First-principles data

When Ni<sub>4</sub>NbZr<sub>4</sub>P<sub>4</sub> (I4/m, No. 87) is calculated with r2SCAN, the volumetric mass density is 7.20 g/cc, the energy relative to competing phases is 42 meV atom⁻¹, the E<sub>coh</sub> is 5.85 eV per atom and the Fermi-level density of states is 0.66 per eV per atom.
We ran r2SCAN on Ir<sub>7</sub>HoSr<sub>24</sub>O<sub>48</sub> (P-1, No. 2) and found that its volumetric mass density is 6.36 g/cc, its energy relative to competing phases is 31 meV atom⁻¹ and its Fermi-level density of states is 0.16 per eV per atom.
We ran r2SCAN on Mo<sub>2</sub>YCsO<sub>8</sub> (P2/c, No. 13) and found that its volumetric mass density is 4.63 g/cc, its energy relative to competing phases is -44 meV atom⁻¹ and its E<sub>coh</sub> is 5.88 eV per atom.
We ran r2SCAN on V<sub>2</sub>TiB<sub>4</sub> (Immm, No. 71) and found that its volumetric mass density is 5.22 g/cc, its energy relative to competing phases is 22 meV atom⁻¹, its E<sub>coh</sub> is 6.52 eV per atom and its Fermi-level density of states is 0.17 per eV per atom.
When Ca<sub>4</sub>NF<sub>5</sub> (Immm, No. 71) is calculated with r2SCAN+rVV10, the volumetric mass density is 3.04 g/cc, the energy relative to competing phases is 45 meV atom⁻¹ and the E<sub>coh</sub> is 5.26 eV per atom.
When ScGeTe4 (Cmc21) is calculated with r2SCAN+rVV10, the volumetric mass density is 5.83 g/cc, the energy relative to competing phases is 52 meV atom⁻¹, the E<sub>coh</sub> is 3.60 eV per atom and the Fermi-level density of states is 0.29 per eV per atom.
When Ca<sub>3</sub>PI<sub>3</sub> (I4<sub>1</sub>32, No. 214) is calculated with r2SCAN, the volumetric mass density is 3.72 g/cc, the energy relative to competing phases is -17 meV atom⁻¹ and the E<sub>coh</sub> is 3.67 eV per atom.
We ran r2SCAN on PbFe<sub>6</sub>Ge (P4/mmm, No. 123) and found that its volumetric mass density is 9.43 g/cc, its energy relative to competing phases is 244 meV atom⁻¹, its E<sub>coh</sub> is 4.14 eV per atom and its Fermi-level density of states is 0.46 per eV per atom.
When Co<sub>16</sub>Ta<sub>6</sub>Si<sub>7</sub> G phase is calculated with r2SCAN, the volumetric mass density is 10.74 g/cc, the energy relative to competing phases is -30 meV atom⁻¹, the E<sub>coh</sub> is 5.86 eV per atom and the Fermi-level density of states is 0.70 per eV per atom.
When ZrYN<sub>2</sub> (R-3m, No. 166) is calculated with r2SCAN, the volumetric mass density is 6.57 g/cc, the energy relative to competing phases is -7 meV atom⁻¹, the E<sub>coh</sub> is 6.82 eV per atom and the Fermi-level density of states is 0.23 per eV per atom.
We ran r2SCAN+rVV10 on Ru<sub>2</sub>Sc<sub>7</sub>Te<sub>2</sub> (Imm2, No. 44) and found that its volumetric mass density is 5.36 g/cc, its energy relative to competing phases is 23 meV atom⁻¹, its E<sub>coh</sub> is 5.11 eV per atom and its Fermi-level density of states is 0.56 per eV per atom.
We ran r2SCAN on MgTeO4 (P21/c) and found that its volumetric mass density is 5.36 g/cc, its energy relative to competing phases is -53 meV atom⁻¹ and its E<sub>coh</sub> is 4.33 eV per atom.